Simulation summary

r²SCAN+rVV10 gives amorphous Sb7S50Te43 (remark: a learned potential made the glass) a volumetric mass density of 4.336 g/cm^3, an elastic modulus of 17.7 GPa, a bond length averaged over all bonds of 2.510 Å and an energy of formation ΔEf of 0.0819 eV/atom.